Simulation summary

Task: estimate the PBEsol result for tetragonal ordered SrHf0.5Zr0.5O3 [I4/m] (remark: doubtful: the cell and its end members may not have kept one structure).
Answer: energy of mixing ΔE_mix (reference states: SrHfO3 and SrZrO3, both in space group I4/mcm) 0.159 meV atom⁻¹